Calculated properties

formula	symmetry	system	functional	result
NbRh	#51	-	PET-OMAD-S (machine-learned potential)	G_VRH 59.65 GPa; Hill-averaged Young's modulus 163.8 GPa; Hill-averaged Poisson ratio 0.373; polycrystalline longitudinal elastic wave velocity vl 5.268 km/s; transverse sound velocity vt of the polycrystalline aggregate 2.372 km/s; Debye characteristic temperature from elastic data 320.6 K
CdHg2ZnS4	#40	-	SevenNet-0 (machine-learned potential)	G_VRH 15.11 GPa; Hill-averaged Young's modulus 41.31 GPa; max. Γ phonon freq. (computed cell) 283.5 cm-1; energy per atom referenced to the I-42m atomic arrangement 10.19 meV/atom; Hill-averaged Poisson ratio 0.367; polycrystalline longitudinal elastic wave velocity vl 3.509 km/s
Gd2PtAl4Si2	#139	-	PET-OMat-S (machine-learned potential)	G_VRH 55.96 GPa; Hill-averaged Young's modulus 139.9 GPa; elastic stiffness c11 164.9 GPa; elastic stiffness c12 53.75 GPa; elastic stiffness c13 53.58 GPa; elastic stiffness c33 189.6 GPa
Ge3Si4C3	R3m	-	PET-OMat-S (machine-learned potential)	G_VRH 59.18 GPa; Hill-averaged Young's modulus 149.8 GPa; elastic stiffness c11 169.8 GPa; elastic stiffness c12 43.40 GPa; elastic stiffness c13 77.98 GPa; elastic stiffness c33 258.9 GPa
Mo2InC	#160	-	PET-OMAD-S (machine-learned potential)	G_VRH 79.15 GPa; Hill-averaged Young's modulus 204.9 GPa; elastic stiffness c11 266.8 GPa; elastic stiffness c12 116.1 GPa; elastic stiffness c13 110.1 GPa; elastic stiffness c33 290.1 GPa
Sr2MgH6	#164	-	SevenNet-0 (machine-learned potential)	G_VRH 25.54 GPa; Hill-averaged Young's modulus 63.30 GPa; elastic stiffness c11 77.64 GPa; elastic stiffness c12 20.42 GPa; elastic stiffness c13 25.87 GPa; elastic stiffness c33 65.15 GPa
ZrAu2Al	#225	-	EAM (force field)	G_VRH 15.50 GPa; Hill-averaged Young's modulus 44.43 GPa; elastic stiffness c11 114.3 GPa; elastic stiffness c12 110.2 GPa; elastic stiffness c44 42.32 GPa; Hill-averaged Poisson ratio 0.434
Hf2NbB6	#191	-	PET-MAD-S 1.6 (machine-learned potential)	G_VRH 196.2 GPa; Hill-averaged Young's modulus 449.6 GPa; elastic stiffness c11 478.0 GPa; elastic stiffness c12 49.69 GPa; elastic stiffness c13 121.3 GPa; elastic stiffness c33 365.8 GPa
MoPt2Cu	#139	-	EAM (force field)	G_VRH 52.85 GPa; Hill-averaged Young's modulus 145.9 GPa; elastic stiffness c11 224.4 GPa; elastic stiffness c12 190.2 GPa; elastic stiffness c13 185.5 GPa; elastic stiffness c33 268.0 GPa
K2NiH4	#139	using the Rb2NiH4 cell parameters	PET-OMat-S (machine-learned potential)	G_VRH 5.52 GPa; Hill-averaged Young's modulus 13.61 GPa; elastic stiffness c11 18.09 GPa; elastic stiffness c12 5.83 GPa; elastic stiffness c13 0.96 GPa; elastic stiffness c33 24.92 GPa
TaMoFe4	#164	-	EAM (force field)	G_VRH 87.94 GPa; Hill-averaged Young's modulus 232.3 GPa; elastic stiffness c11 345.5 GPa; elastic stiffness c12 155.5 GPa; elastic stiffness c13 151.2 GPa; elastic stiffness c33 340.1 GPa
CeAuOS	#67	-	SevenNet-0 (machine-learned potential)	G_VRH 26.99 GPa; Hill-averaged Young's modulus 71.75 GPa; Hill-averaged Poisson ratio 0.329; polycrystalline longitudinal elastic wave velocity vl 3.481 km/s; transverse sound velocity vt of the polycrystalline aggregate 1.758 km/s; Debye characteristic temperature from elastic data 222.6 K